We ran DFT (r2SCAN) on a (001)-oriented Zn<sub>2</sub>CrN<sub>3</sub> surface in Cmc2<sub>1</sub>, #36 and found that its E<sub>surf</sub> is 1.16 J m⁻².
We ran DFT (r2SCAN) on a (10-13)-oriented hexagonal Sc<sub>3</sub>In surface in P6<sub>3</sub>/mmc, #194 and found that its E<sub>surf</sub> is 1.34 J m⁻².